First-principles data

S$_3$Y$_4$Zn in I4/mmm by r2SCAN meta-GGA -> (1/ρ)(dρ/dT) at room temperature 0.37 % per K, electrical resistivity at 77 K 4.8 uOhm cm, 8 nm wire resistivity at room temperature along the best of three axes 53 uOhm cm, current-weighted electron mean free path at room temperature 12 nm, transport relaxation time τ$_{tr}$ (Drude model, 300 K) 21 fs, electronic thermal conductivity LσT at room temperature (Wiedemann–Franz) 20 W m-1 K-1
orthorhombic O$_5$SV by r2SCAN+U -> specific heat capacity at constant volume c$_V$ (T = 298 K) 0.683 kJ/(kg K)